Simulation summary

At the HSE level, Al<sub>3</sub>Au<sub>4</sub>Hf (space group P4/mmm) (remark: doubtful: it includes the strain energy of another functional's geometry) shows an energy of formation of -0.39 eV per atom.
According to r²SCAN, Sn<sub>2</sub>Ca<sub>4</sub>Te<sub>7</sub>Se (space group Pm) has a density of 5.040 g/cm³, a mean distance to the nearest neighbour of 2.978 Å, a lattice constant a of 8.000 Å, a lattice constant b of 4.453 Å, a lattice constant c of 12.67 Å and a β of the conventional cell of 90.34 °.
According to evGW0@r²SCAN, NbAlO<sub>4</sub> (space group P2/c) ((100) in-plane biaxial strain of +2%, no out-of-plane cell relaxation) has a computed band gap of 5.12 eV.
According to r²SCAN, Pt<sub>3</sub>Ti<sub>2</sub>Mg (space group P4/mmm) has a computed band gap of 0.00 eV.
According to rMS-RPBEl, Mn<sub>3</sub>Al<sub>2</sub>Zr (space group P4/mmm) has a volume of 15.7 Å³ per atom.
At the HISS level, MoHfSi<sub>2</sub>C<sub>4</sub> (space group P3m1) shows a computed band gap of 0.00 eV.
At the AM05 level, ordered HgSe<sub>0.75</sub>S<sub>0.25</sub> (space group Amm2) shows a volume of 29.0 Å³ per atom.
At the TASK level, SnSi<sub>2</sub> (space group P2/m) shows a computed band gap of 0.49 eV.